DFT results

r2SCAN gives Zr2P in Pnma a reflectance (450 nm) of 46 %, a reflectance (550 nm) of 49 %, a reflectance (633 nm) of 53 % and a reflectance (650 nm) of 54 %. r²SCAN+rVV10 predicts that Bi2ZnAgBa in I-4m2, tetragonal has a reflectance (450 nm) of 52 %, a reflectance (550 nm) of 46 %, a reflectance (633 nm) of 43 % and a reflectance (650 nm) of 42 %.